Simulation summary

At the r2SCAN level, monoclinic SnIn6Ag2 in C2/m shows a width of the energy range where the principal components of Re ε differ in sign of 0.00 eV and an average interband contribution to Im(ε) in the 800–2500 nm range of 72.
According to r2SCAN, tetragonal CuPd4Ba2Ge3 in P-4m2 has a width of the energy range where the principal components of Re ε differ in sign of 0.00 eV and an average interband contribution to Im(ε) in the 800–2500 nm range of 31.